DFT results

r2SCAN on HSE06 geometries run on monoclinic HfO2, Ru incorporated on the Hf sublattice, charge +2, spin 1, about C1 symmetry, nucleus: O with 1 Ru at 1.85 Å and 2 Hf at 2.25 to 2.26 Å, 1.85 Å from the atom with the most spin finished: quadrupole coupling eQVzz/h of ¹⁷O = -5.38 MHz, net spin on the atom (in its Voronoi cell) = 0.176 electrons
r2SCAN on HSE06 geometries run on α-quartz SiO2, Au incorporated on the Si sublattice, charge 0, spin 1/2, about C1 symmetry, nucleus: O with 2 Si at 1.61 to 1.63 Å, 2.46 Å from the atom with the most spin finished: quadrupole coupling eQVzz/h of ¹⁷O = -4.50 MHz, net spin on the atom (in its Voronoi cell) = 0.043 electrons
r2SCAN on HSE06 geometries run on sapphire (Al2O3), Ge incorporated on the Al sublattice, charge -2, spin 1/2, about C3 symmetry, nucleus: O with 4 Al at 1.87 to 1.99 Å, 2.86 Å from the atom with the most spin, mean of 3 alike (remark: this charge is never the stable one) finished: quadrupole coupling eQVzz/h of ¹⁷O = 2.35 MHz, net spin on the atom (in its Voronoi cell) = 0.053 electrons